DFT results

We ran PBEsol on Co2PtNi (Amm2, orthorhombic) (biaxial ε_∥ = -3%, (100) plane) (remark: doubtful) and found that its out-of-plane strain normal to (100) is 2.209 %.
When KNaTa2O6 (Amm2, orthorhombic) (biaxial ε_∥ = -1.5%, (100) plane) is calculated with PBEsol, the out-of-plane strain normal to (100) is 0.506 %.
When CaZn3In (I4mm, tetragonal) (biaxial ε_∥ = -1%, (100) plane) is calculated with r2SCAN, the out-of-plane strain normal to (100) is 1.161 %.
When selenium(IV) oxide (SeO2) (Pmc21, orthorhombic) (biaxial ε_∥ = +1.5%, (100) plane) is calculated with HSE06+D3, the out-of-plane strain normal to (100) is -0.100 %.